Q: What does PBEsol+SOC give for a sheet of TiGePTe2 (+2% biaxial strain in its plane)?
A: The density of states within about 0.2 eV of the Fermi level is 0.440 states/eV per atom.

Q: What does GGA-PBE give for rhombohedral MgSnAs2 in R3m (uniaxial strain ∥ [0001]: +3%, transverse dimensions constant) (remark: doubtful)?
A: The density of states within about 0.2 eV of the Fermi level is 0.093 states/eV per atom.